Simulation summary

1. gaseous CoF4, name: cobalt tetrafluoride: ωB97M-V//ωB97X-D3(BJ) F 2p component of the MO emptied upon vertical ionization 100 %, r_rms of the orbital vacated on vertical ionisation 1.8 Å
2. tetragonal (P42/nmc) Hf0.5Zr0.5O2:Ba with Ba at a cation-site fraction of 3.12% and compensating V_O at an O-site fraction of 1.56%, on a (001) polar-phase template at -1% epitaxial strain, in its own energetically favored orientation, one Zr16Hf15BaO63 quasirandom configuration: PBEsol (remark: not checked against measurements; the tetragonal cell is distorted, and is tetragonal only on average) ε_∞ (mean) 5.33